First-principles data

Crystal & Symmetry & System & Functional & Remark & Interstitial N–vacancy binding energy without zero-point correction (positive = attractive) [eV] & Energy released when the vacancy captures an interstitial N atom (positive if exothermic, with r²SCAN zero-point correction) [eV] \\
\hline
platinum dialuminide (PtAl2) & Fm-3m & bound N–vacancy pair, with the vacancy on the Pt site,, N coordinated by 4 Al & RPBE on rescaled r²SCAN geometries & not checked against measurements; the lowest interstitial has a host atom off its site, which may take a high barrier to reach; in the undisturbed crystal it would dissolve less, bind to vacancies much more strongly and perhaps move faster & 1.73 & 1.73 \\